VNi3 [Pmmn], (100) facet, thickness t = 6.1 Å by HSE12s => calculated E_gap 0.00 eV
BiSbAs2 [Pm], Si substituting for As (next to 2 Bi and 4 Sb), 1 in 16 by r2SCAN => cell length a 4.510 Å, b 4.091 Å, length of lattice vector c 6.107 Å, average distance from the dopant site to its 6 nearest neighbors 2.975 Å, ΔV/V (per-atom volumes) 0.020 %
ZrTiNbN3 [C2/c], (010) facet, thickness t = 9.3 Å by r2SCAN => average nearest-neighbor distance 2.110 Å, height difference between the highest and lowest nuclei in the film 7.738 Å, closest atom–atom distance 2.028 Å
SiO2 [P212121], Au-on-Si substitution (Au_{Si}) (site 2 of 2), 1 in every 16 substituted by DD-RSH-CAM => calculated energy separation between the highest filled and lowest empty states 4.408 eV, net spin magnetisation per cell 1 μB, largest single-site spin moment (m_max) 0.734 μB
Sr2CaIr [Pnma], Fe-on-Ir substitution (Fe_{Ir}), 1 in every 8 substituted by HSE06 (remark: doubtful: the cell isn't fully relaxed) => density of states within about 0.4 eV of the Fermi energy 0.492 states/eV per atom, spin polarisation in the vicinity of the Fermi level -0.49 %, net spin magnetisation per cell 2.889 μB, largest single-site spin moment (m_max) 3.191 μB
Mn3Si [Pmmn], (001) facet, thickness t = 4.2 Å by PBEsol (remark: doubtful: the cells may differ in a second way, such as a distortion that only some of them made, so their differences needn't come from the stated change) => net magnetization 0.12 μB per atom
Au3In3Sb [R-3], (11-20) facet, thickness t = 8.3 Å by r2SCAN+D3(BJ)-ATM => workfunction 4.25 eV
NbNi2Sn [Fm-3m], In substituting for Sn, 1 in 8 by r2SCAN+rVV10 => density of states within about 0.4 eV of the Fermi energy 0.554 states/eV per atom
PbCdSnTe3 [Imm2], (010) facet, thickness t = 6.3 Å by BEEF-vdW => calculated E_gap 0.34 eV
KGeCl3 [P21/m], Ga-on-Ge substitution (Ga_{Ge}), 1 in every 6 substituted by r2SCAN => calculated energy separation between the highest filled and lowest empty states 1.494 eV
HfCoGe [P4/nmm] by PBEsol => density of states within about 0.4 eV of the Fermi energy 0.705 states/eV per atom
Sc3RhAl3Sn2 [P-62m] by r2SCAN-L (remark: doubtful: it includes the strain energy of another functional's geometry) => formation energy from the elements -0.70 eV atom⁻¹